Computed values

1. Rh₂VSi (I4/mmm, #139): r2SCAN meta-GGA principal component of the electric field gradient at the silicon site 0.43 ×10²¹ V/m², EFG asymmetry parameter η at the Si site 0.00
2. SrAgGa (C2/m, #12): r2SCAN meta-GGA reflectivity for light of wavelength 450 nm 54 %, reflectivity for light of wavelength 550 nm 61 %, reflectivity for light of wavelength 633 nm 61 %, reflectivity for light of wavelength 650 nm 62 %
3. Y2Ir4AlSi3 (P-4m2), 193Ir Mössbauer spectrum: r2SCAN meta-GGA mean isomer shift δ with respect to metallic iridium 0.78 mm/s
4. Sr₂AgZnF₈ (P1̄, #2): r2SCAN meta-GGA principal component of the electric field gradient at the zinc site 14.8 ×10²¹ V/m², EFG asymmetry parameter η at the Zn site 0.14, magnitude of e²qQ/h at the Zn site 43.7 MHz, position of the highest-frequency peak in the zinc NQR spectrum 13.0 MHz